Simulation summary

DFT-r2SCAN gives tetragonal PtCu₄(110) (space group I4/mmm) (thickness t = 7.7 Å) a surface energy of 1.8 J/m².

SevenNet-l3i5 (machine-learned potential) predicts that the (110) surface of Pt (space group I4/mmm) (21.3 Å film) has a surface energy of 1.3 J/m². Experimentally, Pt (Fm-3m) has a mean surface energy of 2.28 J/m² (polycrystal).

DFT-HSE06 predicts that tetragonal SrAu₂ZnSn(100) (space group I4̄m2) (thickness t = 6.6 Å) (remark: doubtful: it includes the strain energy of another functional's geometry) has a surface energy of 0.8 J/m².

rev-vdW-DF2 predicts that the (100) surface of PbSn4SeTe4 (space group I4/mmm) (4.4 Å film) (remark: doubtful: it includes the strain energy of another functional's geometry) has a surface energy of 0.3 J/m².

DFT-r2SCAN gives tetragonal Zr₄RhGe(100) (space group I422) (thickness t = 9.8 Å) a surface energy of 2.1 J/m².

HISS gives hexagonal Hf₄InGaN₂(112̄0) (space group P6̄m2) (thickness t = 6.4 Å) (remark: doubtful: it includes the strain energy of another functional's geometry) a surface energy of 1.9 J/m².

PET-OMAD-S (machine-learned potential) gives the (100) surface of Pd4Au3Sn2 (space group C2/m) (8.4 Å film) a surface energy of 1.3 J/m².

HSE12s predicts that the (010) surface of La6SbBi5 (space group C2/m) (20.8 Å film) (remark: doubtful: it includes the strain energy of another functional's geometry) has a surface energy of 0.9 J/m².